- Ca3GeN3 (R-3, rhombohedral): HSE06 hybrid DFT ion-clamped dielectric constant 5.30, refractive index (RI) 2.30, optical anisotropy Δn 0.163, sub-gap reflectivity R 0.156, electronic polarizability volume 15.9 Å³ per formula unit
- MnGe(BO3)2 (R-3, rhombohedral): HSE06 hybrid DFT ion-clamped dielectric constant 3.30, refractive index (RI) 1.82, optical anisotropy Δn 0.106, sub-gap reflectivity R 0.084, electronic polarizability volume 9.53 Å³ per formula unit
- Hg5O4Br2 (Ibam): r2SCAN meta-GGA ion-clamped dielectric constant 5.91, ionic contribution to the dielectric constant 12.6, refractive index (RI) 2.43, optical anisotropy Δn 0.098, sub-gap reflectivity R 0.174, electronic polarizability volume 32.6 Å³ per formula unit
- CsTiF4 (P4/nmm, tetragonal): HSE06 hybrid DFT ion-clamped dielectric constant 2.29, refractive index (RI) 1.51, optical anisotropy Δn 0.024, sub-gap reflectivity R 0.042, electronic polarizability volume 7.43 Å³ per formula unit